DFT results

With TASK, we obtain for a W vacancy (V_W) close to the interface between amorphous HfO2 and the underlying monolayer WSe2 (3.2 Å into monolayer WSe2 from interface 1, site bonded to 6 Se) (remark: one site in one model; shallow levels aren't counted; the carrier is trapped on other atoms nearby; the defect moves or rebonds away from this site; a broken-symmetry spin state) an equilibrium charge state at E_F = E_VBM of monolayer WSe2 of 2 e and a net charge of the most stable defect state when the Fermi level is aligned with the CBM of the WSe2 monolayer of -4 e.